- InPd2 (space group Pnma, no. 62): r²SCAN (remark: not checked against measurements) λ_e-ph 0.261, transport e-ph coupling strength in the a direction, λ_tr,a 0.281, transport electron-phonon coupling constant λ_tr along b 0.248, transport electron-phonon coupling constant λ_tr along c 0.266, ω_log 10.9 meV